DFT results

As-vacancy defect close to the HfO2-on-InAs(001) interface (InAs termination: In), 8.1 Å into the InAs from interface 1, the upper cation-terminated (001) face of InAs against HfO2, site bonded to 4 In; HSE06 hybrid DFT (remark: one site in one model; one charge is only metastable; this method missed its lab check; includes rebonding); vertical level above valence band of InAs (charge 0 to -1): 0.91 eV; relaxation energy after the vertical transition (charge 0 to -1): 0.34 eV; vertical level above valence band of InAs (charge -1 to 0): 0.04 eV; relaxation energy after the vertical transition (charge -1 to 0): 0.53 eV; mass-weighted displacement ΔQ between the charge states (0/-1): 18.0 amu^½ Å